We ran r²SCAN+rVV10 on AuSiP (R3m) and found that its shear modulus μ is 43 GPa and its elastic modulus is 111 GPa.

When Ni2In-type MnPtGa is calculated with r2SCAN, the shear modulus μ is 48 GPa and the elastic modulus is 129 GPa.

When Cu2ZnSiTe4 (I-4) is calculated with r2SCAN, the electronic contribution to the dielectric constant from r2SCAN is 11.01.

We ran r2SCAN on Ni3Pd4(112) surface (C2/m) and found that its surface energy per unit area is 1.6 J m-2.

We ran r2SCAN on TaVB3(131) surface (Cmcm) and found that its work function φ is 4.5 eV.

When InSnSe (R-3m) is calculated with HSE06, the computed bandgap energy is 0.0 eV.

When In2GeTe (I-42d) (gap: HSE06, wavelength: 589, thickness: 500) is calculated with an independent-particle absorption spectrum (r²SCAN, shifted to HSE06's gap), the computed absorption onset relative to the band gap is 0.12 eV, the 589 nm refractive index is 4.28 and the optical birefringence at 589 nm is 0.112.

We ran r2SCAN on Sc2GeS (R-3m) (remark: without scattering by electrons; metallic, and in good metals electrons carry most of the heat; the lattice part leaves out scattering by electrons, so may be too high) and found that its Wiedemann–Franz electronic thermal conductivity at 300 K is 28.00 W/(m K), its κL along a at 300 K (BTE, r2SCAN) is 13.77 W/(m K), its phonon thermal conductivity along b at 300 K from r²SCAN Boltzmann transport calculations is 13.77 W/(m K), its c-axis lattice thermal conductivity at 300 K from the Boltzmann transport equation with r2SCAN is 13.51 W/(m K), its Tr(κL)/3 of the isotopically pure material at 300 K (BTE, r2SCAN functional) is 14.23 W/(m K) and its maximum directional lattice thermal conductivity at 300 K from the Boltzmann transport equation with r2SCAN is 13.77 W/(m K).